Calculated properties

| compound | space group | system | functional | remark | result |
|---|---|---|---|---|---|
| HfFeIrGa | F4̄3m | - | r2SCAN+SOC | - | calculated gap between filled and empty levels 0.095 eV |
| Pt₄Zn₂CdAl | Amm2 | - | r2SCAN+SOC | doubtful: it includes the strain energy of another functional's geometry | formation energy -0.61 eV per atom |
| Ba4SbTe2Br | I4/mmm | - | MACE-MPA-0 (machine-learned potential) | - | formation energy -1.70 eV per atom |
| LaInO(100) surface | P4/nmm | 4.0 Å thin film | PBEsol | - | surface energy 0.78 J/m² |
| NbPd8 | I4/mmm | (100) surface, 4.1 Å film | r2SCAN+D3(BJ)-ATM | - | density of states within about 0.2 eV of the Fermi level 1.208 states/eV per atom |
| 1T-SnSSe | - | freestanding sheet, N = 2 layers | LDA | - | mean electron effective mass 0.32 electron masses |
| BaV₂CoO₈ | P3̄ | - | r2SCAN | - | net magnetic moment 0.42 μB per atom |
| La₂PtCu₃Al₄ | P4̄m2 | Cd_{Al} defect (site 2 of 3), substitution level 1/16 | r2SCAN | - | substitution energy 0.70 eV |
| BaPtGa₃(100) surface | I4mm | 6.7 Å thin film | r2SCAN | - | work function 3.49 eV |
| Sr₄IrO₆ | R3̄c | Br_{O} defect, substitution level 1/24 | r2SCAN | - | net spin moment of the cell 3 μB; largest spin moment on one atom 0.525 μB |
| ordered Sn₀.₂₅Ge₀.₇₅O₂ | C2 | Ga_{Ge} defect (site 2 of 2), substitution level 1/6 | PBEsol | - | substitution energy 2.21 eV |
| NbWMo | - | thin (110)-oriented layer, thickness ≈ 8 Å, indexed as {10-10} in the underlying hexagonal cell, Co substituted for the outermost W | r2SCAN | - | density of states within about 0.2 eV of the Fermi level 0.914 states/eV per atom |
| RhAuGa₃(110) surface | C2/m | 4.4 Å thin film | HSE06 | doubtful: it includes the strain energy of another functional's geometry | surface energy 0.89 J/m² |
| BaAu₂(110) surface | I4₁/amd | 9.4 Å thin film | r2SCAN+SOC | doubtful | density of states within about 0.2 eV of the Fermi level 0.339 states/eV per atom |
| Pt₄Ni₃PdAu₄Ga₄ | I4mm | - | PET-OMat-S (machine-learned potential) | - | formation energy -0.30 eV per atom |
| ordered SiS₀.₅Se₁.₅ | Cm | - | r2SCAN+D3(BJ)-ATM | doubtful: it includes the strain energy of another functional's geometry | formation energy -0.57 eV per atom |
| TlCdBr₃(010) surface | Pnma | 8.2 Å thin film | N12 | doubtful: it includes the strain energy of another functional's geometry | surface energy 0.00 J/m² |
| Cs₂SnBrI₃ | Immm | - | HSE06 | - | calculated smallest direct gap 1.505 eV |
| Ag₂FeSnSeS₃ | Pmn2₁ | - | PBEsol | not the ground state | density of states within about 0.4 eV of the Fermi level 0.363 states/eV per atom; spin polarisation near the Fermi level -65.98 %; largest spin moment on one atom 3.114 μB; energy of mixing from Ag2FeSnSe4 and Ag2FeSnS4 in the Pmn21 structure 3.189 meV/atom |
| KYO₂ | P6₃/mmc | neutral Hᵢ defect, calculated in a cell of 32 atoms | PBEsol | doubtful | net spin moment of the cell 0.333 μB; largest spin moment on one atom 0.010 μB |
| ordered Mg₀.₄Hg₀.₆Te | F222 | - | HISS | - | calculated band gap 1.33 eV |
| ordered Sc₀.₆Ga₀.₂Al₀.₂N | Imm2 | - | SevenNet-l3i5 (machine-learned potential) | - | volume 10.7 Å³ per atom |
| Sc₃Ru₂NiSn₃(101̄0) surface | P6̄2m | 19.2 Å thin film | PBEsol | - | work function 3.98 eV |
| β-GaSe | P63/mmc | Nb substituting for Se, 1 in 16 | vdW-DF | doubtful: it includes the strain energy of another functional's geometry | substitution energy 4.93 eV |